compound & case & method & energy relative to the unstrained cell [meV/atom] & uniaxial stress, positive in tension [N/m] \\
\hline
ZrMo2O8 & sheet, +0.8% uniaxial strain in its plane, at right angles to a shortest lattice vector & DFT-PBEsol & 0.150 & 0.440 \\